DFT results

triclinic C8H6As2O2Te4 (P-1, No. 2) (at 1.5 GPa) was studied in rVV10, where its density of states within about 0.4 eV of the Fermi level equals 0.146 states/eV per atom.

Within v2-sregTM, Co2NiAl3 (P3m1) is found to have a magnetic moment of 0.59 μB per atom.